Simulation summary

r2SCAN gives Si-site W impurity at the 90-degree Shockley partial dislocation in silicon in Fd-3m (Burgers vector 1/6⟨112⟩, line along ⟨110⟩, glide plane (111), core structure: glide set, with the single-period reconstruction, one defect per 15.4 Å of line) (remark: not checked against measurements) a 0/-1 charge-state transition energy at the dislocation core, referenced to the bulk valence band edge of 0.44 eV.
r2SCAN predicts that the Ga vacancy at the As core of the sessile vacancy-type Frank partial in gallium(III) arsenide in F-43m (partial with b = 1/3⟨111⟩ bounding a (111) stacking fault, ξ ∥ ⟨110⟩, lowest-energy core of those found, 1 defect per 16.0 Å of line length) (remark: not checked against measurements) has an ε(+1/-1) − E_VBM in the bulk of 0.19 eV, an ε(-1/-2) − E_VBM in the bulk of 0.30 eV and an ε(-2/-3) − E_VBM in the bulk of 0.53 eV.